Formula & Case & Method & Remark & Adsorption energy before reaction (negative if bound) [eV] & Reaction energy (from the separated reactants to the product) [eV] \\
\hline
α-quartz SiO$_{2}$(10$\bar{1}$0) with 7.6 × 10¹⁴ vicinal silanols cm⁻² & etch step (*O)3SiF + H2O(g) → (*O)2SiF(OH) + *OH (H2O breaking the Si-O back bond), 1.31 nm² surface cell & HSE06-D3(BJ)//r²SCAN+rVV10 with a ωB97M-V cluster correction & not checked against measurements & -0.77 & -0.21 \\